First-principles data

Q: What does r2SCAN meta-GGA give for SrMgZn2In [#44]?
A: The ħω_p is 5.68 eV, the RMS Fermi velocity is 7.83 ×10⁵ m/s, the product of resistivity and mean free path is 12.4 ×10⁻¹⁶ Ω m², the minimum plasma frequency is 4.99 eV, the maximum plasma frequency is 6.56 eV and the resistivity–mean free path product along the best axis is 9.92 ×10⁻¹⁶ Ω m².

Q: What does r2SCAN meta-GGA give for MoNiGa [Imma]?
A: The ħω_p is 3.45 eV, the RMS Fermi velocity is 3.25 ×10⁵ m/s, the product of resistivity and mean free path is 15.2 ×10⁻¹⁶ Ω m², the minimum plasma frequency is 3.16 eV, the maximum plasma frequency is 3.92 eV and the resistivity–mean free path product along the best axis is 12.1 ×10⁻¹⁶ Ω m².

Task: estimate the r2SCAN meta-GGA result for Sc3Pt4Al [#123].
Answer: ħω_p 5.92 eV, RMS Fermi velocity 7.14 ×10⁵ m/s, product of resistivity and mean free path 10.5 ×10⁻¹⁶ Ω m², minimum plasma frequency 4.32 eV, maximum plasma frequency 6.57 eV and resistivity–mean free path product along the best axis 8.85 ×10⁻¹⁶ Ω m²

Task: estimate the r2SCAN meta-GGA result for Na3CeCr2Se6 [#12].
Answer: ħω_p 0.44 eV, RMS Fermi velocity 0.86 ×10⁵ m/s, product of resistivity and mean free path 358 ×10⁻¹⁶ Ω m², minimum plasma frequency 0.34 eV, maximum plasma frequency 0.48 eV and resistivity–mean free path product along the best axis 310 ×10⁻¹⁶ Ω m²

Task: estimate the r2SCAN meta-GGA result for BaMgCuGa [R3m].
Answer: ħω_p 3.38 eV, RMS Fermi velocity 4.97 ×10⁵ m/s, product of resistivity and mean free path 24.4 ×10⁻¹⁶ Ω m², minimum plasma frequency 2.68 eV, maximum plasma frequency 3.68 eV and resistivity–mean free path product along the best axis 23.3 ×10⁻¹⁶ Ω m²

Task: estimate the r2SCAN meta-GGA result for ordered Hf1.5Ti0.5Zn [#123].
Answer: ħω_p 2.50 eV, RMS Fermi velocity 2.70 ×10⁵ m/s, product of resistivity and mean free path 22.7 ×10⁻¹⁶ Ω m², minimum plasma frequency 1.70 eV, maximum plasma frequency 2.81 eV and resistivity–mean free path product along the best axis 18.4 ×10⁻¹⁶ Ω m²

Q: What does r2SCAN meta-GGA give for Nb3CS3 [#11]?
A: The ħω_p is 2.72 eV, the RMS Fermi velocity is 3.90 ×10⁵ m/s, the product of resistivity and mean free path is 29.6 ×10⁻¹⁶ Ω m², the minimum plasma frequency is 1.05 eV, the maximum plasma frequency is 4.44 eV and the resistivity–mean free path product along the best axis is 12.2 ×10⁻¹⁶ Ω m².

Q: What does r2SCAN meta-GGA give for Ta4Co3 [#191]?
A: The ħω_p is 3.47 eV, the RMS Fermi velocity is 2.60 ×10⁵ m/s, the product of resistivity and mean free path is 12.3 ×10⁻¹⁶ Ω m², the minimum plasma frequency is 3.06 eV, the maximum plasma frequency is 4.16 eV and the resistivity–mean free path product along the best axis is 9.30 ×10⁻¹⁶ Ω m².

Q: What does r2SCAN meta-GGA give for Ti6TaRh5 [#71]?
A: The ħω_p is 3.60 eV, the RMS Fermi velocity is 3.32 ×10⁵ m/s, the product of resistivity and mean free path is 13.6 ×10⁻¹⁶ Ω m², the minimum plasma frequency is 2.83 eV, the maximum plasma frequency is 4.59 eV and the resistivity–mean free path product along the best axis is 8.54 ×10⁻¹⁶ Ω m².

Task: estimate the r2SCAN meta-GGA result for SrPd3Si [#74].
Answer: ħω_p 3.86 eV, RMS Fermi velocity 5.42 ×10⁵ m/s, product of resistivity and mean free path 19.0 ×10⁻¹⁶ Ω m², minimum plasma frequency 3.42 eV, maximum plasma frequency 4.07 eV and resistivity–mean free path product along the best axis 16.6 ×10⁻¹⁶ Ω m²

Task: estimate the r2SCAN meta-GGA result for Sr4GeBi [C2/c].
Answer: ħω_p 1.80 eV, RMS Fermi velocity 4.66 ×10⁵ m/s, product of resistivity and mean free path 81.0 ×10⁻¹⁶ Ω m², minimum plasma frequency 0.39 eV, maximum plasma frequency 3.05 eV and resistivity–mean free path product along the best axis 30.0 ×10⁻¹⁶ Ω m²

Q: What does r2SCAN meta-GGA give for Nb3V2Mo [#65]?
A: The ħω_p is 2.88 eV, the RMS Fermi velocity is 2.43 ×10⁵ m/s, the product of resistivity and mean free path is 16.7 ×10⁻¹⁶ Ω m², the minimum plasma frequency is 2.59 eV, the maximum plasma frequency is 3.39 eV and the resistivity–mean free path product along the best axis is 13.0 ×10⁻¹⁶ Ω m².